Computed values

Formula & Symmetry & measured & Method & Result \\
\hline
Ni & Im-3m & Ni (bcc, Im-3m): a = 2.82 Å (film, for GaAs(001), epitaxial on GaAs(001), grown at 170 K); Ni (cubic, Fm-3m): density = 8.9 g/cm³ (293 K) & DFT-PBEsol & density 9.321 g/cm³; mean nearest-neighbor separation 2.386 Å; a 2.755 Å; min. NN distance for Ni 2.386 Å \\
In2ClBr & Amm2 & - & DFT-PBEsol & density 4.953 g/cm³; mean nearest-neighbor separation 2.895 Å; a 4.435 Å; unit-cell parameter b 4.382 Å; lattice constant c 11.90 Å; average In-site bond length (first coordination sphere) 3.133 Å \\
MnMoN & I-4m2 & - & DFT-PBE & density 8.212 g/cm³; mean nearest-neighbor separation 2.021 Å; a 4.162 Å; lattice constant c 7.698 Å; mean bond length between the Mo site and its 3 nearest neighbours 2.068 Å \\
Ga2Te4Zn & Fmm2 & Ga2Te4Zn (defect chalcopyrite, I-4): density = 5.67 g/cm³ (structure uncertain) & DFT-PBE & density 5.419 g/cm³; mean nearest-neighbor separation 2.677 Å \\
In2OTe & Ama2 & - & DFT (LDA) & density 6.481 g/cm³; mean nearest-neighbor separation 2.416 Å; a 6.366 Å; unit-cell parameter b 11.57 Å; lattice constant c 10.39 Å; mean bond length between the O site and its 2 nearest neighbours 2.099 Å \\
α-CsI3Sn & Pm-3m & a = 6.219 Å (α, cubic perovskite, high-temperature phase, stable above 426 K) & DFT-r2SCAN & density 4.315 g/cm³; mean nearest-neighbor separation 3.380 Å; a 6.243 Å; mean bond length between the I site and its 2 nearest neighbours 3.122 Å \\
BrCuO2Pb2 & R-3m & - & DFT-PBEsol & density 7.445 g/cm³; mean nearest-neighbor separation 2.243 Å; a 3.903 Å; lattice constant c 29.92 Å; mean bond length between the Pb site and its 3 nearest neighbours 2.407 Å \\
GeZnSSe & P-6m2 & - & rev-vdW-DF2 & density 3.930 g/cm³; mean nearest-neighbor separation 2.451 Å; a 3.863 Å; lattice constant c 16.28 Å; mean bond length between the Ge site and its 3 nearest neighbours 2.529 Å \\